Calculated properties

6H-SiC (0001̄)/HfGa₂ interface by r2SCAN with HSE06 band edges (remark: this method failed its lab check) -> electron Schottky barrier 1.27 eV, hole Schottky barrier 1.63 eV